Crystal, Case, Method, Remark, ⁷¹Ga NMR quadrupolar coupling parameter C_Q [MHz]
amorphous InGaZnO4 (a-InGaZnO4), "Ga atom (bonded to 4 O; 3.61 Å from the defect) at interstitial H (charge -1; as H on metal; nearest metals In at 1.7 Å, Ga at 1.9 Å, Ga at 2.9 Å, In at 3.4 Å and In at 3.5 Å)", HSE06 on r²SCAN geometries, "such values missed their lab check; a learned potential made the glass; usually not the lowest form at this charge; the sign means little, as η is near 1", 17.0